Calculated properties

| crystal | space group | case | method | Mo site moment, m(Mo) [Bohr magnetons] |
|---|---|---|---|---|
| Ir | Fm-3m, No. 225 | solute Mo on the (111) surface, unreconstructed, with the B step (close-packed, with a triangular microfacet), on the vicinal (332) surface with terraces 12.5 Å wide, one Mo per 8.1 Å of step, with Mo as an adatom on the terrace, in an hcp hollow | DFT-PBEsol | 0.0 |